optB88-vdW run on La4Sc4Ge4CN (Cmmm, #65) (remark: doubtful: it includes the strain energy of another functional's geometry) finished: mixing energy relative to La2Sc2Ge2N and La2Sc2Ge2C in the I4/mmm structure = -3.541 meV atom⁻¹